{"formula": "anatase HfO2", "sg": "I41/amd", "xc": "GLLB-SC", "me* [m₀]": 0.74}